compound, system, functional, remark, "average dynamical charge of Ta, Born (transverse) [e]", "average dynamical charge of Hf, Born (transverse) [e]", "average dynamical charge of Ba, Born (transverse) [e]", "average dynamical charge of O, Born (transverse) [e]"
tetragonal (P42/nmc) HfO2 with Ba on 3.12% of the cation sites and Ta on 6.25% of the cation sites, "stress-free, one quasi-random Hf29Ta2BaO64 cell", r²SCAN+rVV10, "the tetragonal cell is distorted, and is tetragonal only on average", 6.26, 5.27, 2.88, -2.63